Simulation summary

ZrF4 (P21/c), Cl on F's site, site 4e at 0.14 0.66 0.52
functional: r2SCAN with HSE06 band edges
remark: further charges may be stable
trap level E$_{t}$ − E$_{v}$ (+4/+2): 0.88 eV
trap depth E$_{c}$ − E$_{t}$ (+4/+2): 6.97 eV
trap level E$_{t}$ − E$_{v}$ (+2/+1): 2.15 eV
trap depth E$_{c}$ − E$_{t}$ (+2/+1): 5.69 eV
trap level E$_{t}$ − E$_{v}$ (+1/0): 2.34 eV
trap depth E$_{c}$ − E$_{t}$ (+1/0): 5.50 eV

cubic ordered In$_{0.75}$Ga$_{0.25}$P (P$\bar{4}$3m, cubic), Mg$_\text{In}$ center, growth conditions giving the lowest defect formation energy
functional: r2SCAN with HSE06 band edges
energy of formation for net charge 0 with the electron chemical potential at the VBM: 1.21 eV
energy of formation for net charge -1 with the electron chemical potential at the VBM: 1.26 eV

ScSbSe3 (R3m), Sn on Sb's site
functional: r2SCAN+rVV10 with HSE06 band edges
trap level E$_{t}$ − E$_{v}$ (0/-1): 0.01 eV
trap depth E$_{c}$ − E$_{t}$ (0/-1): 1.23 eV

Sc0.5Mn0.5S (Fm-3m), random alloy
functional: DFT-r2SCAN
ΔH$_{mix}$: 24.0 meV per atom
regular-solution interaction parameter: 0.192 eV per shared site
theoretical density: 3.90 g/cm3
relative volume of mixing ΔV$_{mix}$/V$_{Vegard}$: 0.1 %

triclinic C$_{24}$H$_{24}$Cl$_{6}$Cu$_{2}$N$_{4}$O$_{8}$ (P$\bar{1}$, triclinic), (001) face, terminated by a half-occupied layer of H, with H, C (out of CH), OH, C, CuO$_{2}$H$_{2}$ (out of CuO$_{2}$H$_{3}$) and O beneath, from the bulk band edges
functional: r2SCAN+rVV10
ionization energy: 5.53 eV

tetragonal LiCa$_{2}$C$_{3}$H (P4/mbm, tetragonal), v$_\text{H}$ center
functional: r2SCAN with HSE06 band edges
number of singly occupied orbitals in the +1 charge state: 0.00
number of singly occupied orbitals in the 0 charge state: 1
number of singly occupied orbitals in the -1 charge state: 0.00

MgO (magnesia), Ti$_\text{Mg}$-Na$_\text{Mg}$
functional: DFT-r2SCAN
pairing energy (positive means attraction) for Na$_\text{Mg}^{-1}$ + Ti$_\text{Mg}^{+2}$ → (Na$_\text{Mg}$-Ti$_\text{Mg}$)$^{+1}$: 0.98 eV
pairing energy (positive means attraction) for Na$_\text{Mg}^{-1}$ + Ti$_\text{Mg}^{+1}$ → (Na$_\text{Mg}$-Ti$_\text{Mg}$)$^{0}$: 0.54 eV
pairing energy (positive means attraction) for Na$_\text{Mg}^{-1}$ + Ti$_\text{Mg}^{0}$ → (Na$_\text{Mg}$-Ti$_\text{Mg}$)$^{-1}$: 0.10 eV

monoclinic Cu$_{2}$ZnSiTeS$_{3}$ (Cm, monoclinic), v$_\text{Zn}$ center, growth conditions giving the lowest defect formation energy
functional: r2SCAN with HSE06 band edges
E$_{form}$ (E$_{F}$ at midgap): 0.27 eV

hexagonal lanthanum(III) oxide (P$\bar{3}$m1, trigonal), H$_\text{i}$-v$_\text{O}$
functional: DFT-HSE06
pairing energy (positive means attraction) for Fermi level at the host's own trapped hole's level: -0.32 eV
pairing energy (positive means attraction) for n-type limit, E$_{F}$ = E$_{c}$: 0.24 eV

monoclinic LaMnOSe$_{2}$ (C2/m, monoclinic), (101) face, O-terminated, with Se beneath
functional: DFT-r2SCAN
outward relaxation of surface O atoms relative to the slab center: -0.39 angstrom

orthorhombic BaGa$_{4}$O$_{7}$ (Pmn2$_{1}$, orthorhombic), v$_\text{O}$ center, 4b site (0.13, 0.72, 0.86), under growth conditions most favorable to the defect
functional: r2SCAN with HSE06 band edges
remark: further charges may be stable
energy of formation for net charge +2 with the electron chemical potential at the VBM: -4.98 eV
energy of formation for net charge +1 with the electron chemical potential at the VBM: -1.54 eV
energy of formation for net charge 0 with the electron chemical potential at the VBM: 0.31 eV

orthorhombic ZrSnS$_{3}$ (Pnma, orthorhombic), Sn$_\text{Zr}$ center
functional: DFT-HSE06
trap level E$_{t}$ − E$_{v}$ (0/-1): 1.34 eV
trap depth E$_{c}$ − E$_{t}$ (0/-1): 0.19 eV
trap level E$_{t}$ − E$_{v}$ (-1/-2): 1.36 eV
trap depth E$_{c}$ − E$_{t}$ (-1/-2): 0.17 eV